{"compound": "Ni(Me-amd)2 adsorbed on Al/Ni-terminated NiAl(110) precovered with 5.5 C2H5 per nm²", "system": "1.64 nm² cell, Me-amd: N,N'-dimethylacetamidinate", "method": "rev-vdW-DF2", "remark": "the layer rearranges into a lower form than its reference", "d_max(Ni-N) within the adsorbate [Å]": 1.90, "d_max(C-N) within the adsorbate [Å]": 1.44, "d_max(Ni-C) within the adsorbate [Å]": 2.35, "d(C–C) in the adsorbate [Å]": 1.50}